## C4Ta3Ti (Cmmm, orthorhombic), neutral Ti-site vacancy, 32 atoms per supercell, pure elements as reference
PBEsol results
E_f: 5.6 eV

## Os (P63/mmc), neutral Os vacancy, under +1.5% of biaxial strain in the (0001) plane, 36-atom cell, from the pure elements
PBEsol results
E_f: 3.6 eV

## ordered CdS0.5Se0.5 (P3m1, trigonal), neutral S-site vacancy, 36 atoms per supercell, pure elements as reference
PBE results
remark: doubtful: it includes the strain energy of another functional's geometry
E_f: 2.3 eV

## YScInN3 (I4mm), neutral Sc vacancy, 30-atom cell, from the pure elements
vdW-DF-cx results
remark: doubtful: it includes the strain energy of another functional's geometry
E_f: 9.2 eV

## InGaS2 (R3m), neutral O interstitial, 28-atom cell, from the pure elements
LDA results
remark: doubtful: it includes the strain energy of another functional's geometry
E_f: -1.0 eV

## HfZrTi2O8 (I-4m2), neutral Zr-on-Ti antisite (site 2 of 2), 36-atom cell, from the pure elements
PW91 results
remark: doubtful: it includes the strain energy of another functional's geometry
E_f: 0.6 eV

## BaO6Sb2 (P-31m, trigonal), neutral Sb-site vacancy, 27 atoms per supercell, pure elements as reference
r²SCAN+D3(BJ) results
remark: doubtful: it includes the strain energy of another functional's geometry
E_f: 13.4 eV

## CdMg2Te6Zn3 (P3m1, trigonal), neutral interstitial O, 36 atoms per supercell, pure elements as reference
PBEsol results
remark: doubtful
E_f: -1.7 eV

## HfN6Nb4Ta (Amm2, orthorhombic), neutral Nb-site vacancy (site 2 of 4), 24 atoms per supercell, pure elements as reference
PBE results
remark: doubtful: it includes the strain energy of another functional's geometry
E_f: 1.3 eV

## ordered Ga0.5Al0.5P (R3m, rhombohedral), neutral Ga-site vacancy, 28 atoms per supercell, pure elements as reference
PET-OMat-S+D3(BJ) (machine-learned potential) results
E_f: 3.1 eV

## Al4CoNiRu2 (R-3m, rhombohedral), neutral Ni on the Al site (14-fold site), 32 atoms per supercell, pure elements as reference
PBEsol results
E_f: 2.1 eV

## AlInN4Sc2 (P3m1, trigonal), neutral N-site vacancy (next to 1 Al and 3 Sc), 32 atoms per supercell, pure elements as reference
PET-OMat-S (machine-learned potential) results
E_f: 3.4 eV

## α-Ge3N4, neutral interstitial O, N-rich limit, 28-atom supercell
PBE results
E_f: 1.1 eV

## GeN2Zn (R-3m, rhombohedral), neutral Ge-site vacancy, 28 atoms per supercell, pure elements as reference
PBEsol results
remark: doubtful
E_f: 4.8 eV

## WZrS3Se (P3m1), neutral S-on-Se antisite, 24-atom cell, from the pure elements
PBE results
remark: doubtful: it includes the strain energy of another functional's geometry
E_f: -0.4 eV

## Ni3RuSi8 (Pm-3m), neutral Ni vacancy, 24-atom cell, from the pure elements
r2SCAN results
E_f: 2.5 eV

## ordered W0.25Mo0.75S2 (Pmm2, orthorhombic), neutral Mo-site vacancy (site 2 of 3), 24 atoms per supercell, pure elements as reference
rev-vdW-DF2 results
remark: doubtful: it includes the strain energy of another functional's geometry
E_f: 6.7 eV

## ordered Cr2S1.5Se1.5 (R3, rhombohedral), neutral Cr-site vacancy (site 1 of 4), 30 atoms per supercell, pure elements as reference
PBEsol results
remark: doubtful
E_f: 2.4 eV

## GaIn2P3 (I-4m2, tetragonal), neutral Ga on the In site, biaxially strained by -1% in the (001) plane (ordered-cell indices), supercell of 30 atoms, chemical potentials of the pure elements
PBEsol results
E_f: -0.4 eV

## Mg2O3Zn (P-3m1, trigonal), neutral Mg on the Zn site, 24 atoms per supercell, pure elements as reference
r2SCAN results
remark: doubtful: it includes the strain energy of another functional's geometry
E_f: -2.9 eV

## Al6N5P (Cm, monoclinic), neutral Al-site vacancy (site 1 of 6), 36 atoms per supercell, pure elements as reference
r2SCAN results
E_f: 2.0 eV

## θ-Al2O3 (C2/m, monoclinic), neutral interstitial Li, Al-rich limit, 30-atom supercell
PBE results
E_f: 3.2 eV

## CGaMo2 MAX phase, neutral C-site vacancy, 32 atoms per supercell, pure elements as reference
LDA results
remark: doubtful: it includes the strain energy of another functional's geometry
E_f: 0.4 eV

## GeO8SiZr2 (I-4, tetragonal), neutral Si on the Zr site (site 1 of 2), 24 atoms per supercell, pure elements as reference
PBEsol results
remark: doubtful: it includes the strain energy of another functional's geometry
E_f: 6.5 eV